Calculated properties

Hf2NiSi2 (P4/mbm), (100) surface, 9.2 Å film | mBEEF (remark: doubtful: it includes the strain energy of another functional's geometry) | surface formation energy 2.16 J/m²
LiScPdGe (lithium scandium palladium germanide) (F4̄3m), (110)-oriented surface, 6.6 Å slab | r2SCAN-L (remark: doubtful: it includes the strain energy of another functional's geometry) | surface formation energy 1.09 J/m²
HNiOCl (P63mc), (11-20) surface, 5.0 Å film | DFT-PBEsol | surface formation energy 0.54 J/m²
Sc₄Ni₅Zn intermetallic (P4/mmm), (110)-oriented surface, 4.4 Å slab | HSEsol (remark: doubtful: it includes the strain energy of another functional's geometry) | surface formation energy 1.39 J/m²
SrNbO3 (Pnma), (001) surface, 11.3 Å film | DFT-r2SCAN | surface formation energy 1.44 J/m²
Ni₃Au₂In₂ intermetallic (R3̄m), (0001)-oriented surface, 6.7 Å slab | HSEsol (remark: doubtful: it includes the strain energy of another functional's geometry) | surface formation energy 1.26 J/m²
VIr₈ intermetallic (I4/mmm), (110)-oriented surface, 11.4 Å slab | MACE-MPA-0 (machine-learned potential) | surface formation energy 2.53 J/m²
Zr3NbC2N2 (R-3m), (11-20) surface, 8.1 Å film | DFT-PBEsol | surface formation energy 3.18 J/m²